DFT results

Compound & Space group & System & Method & Cleavage energy [J/m2] \\
\hline
monoclinic WMoS2Se2 & Cm & 2D sheet, 3 layers & PBE+D3(BJ) & 0.65 \\